First-principles data

Compound; Method; Remark; Eb of the adatom relative to the free atom (negative = bound) [eV]
a single Al adatom on Al(111) with Ni in a quarter of its top layer; PBEsol; "the same calculation in r2SCAN+rVV10 missed its lab check on metal adatoms; the adatom is metastable, as it's lower once it enters or rearranges the surface; the adatom is partly embedded, or the surface buckles under it; the clean slab's structure differs between functionals; the added element's arrangement is assumed"; -4.353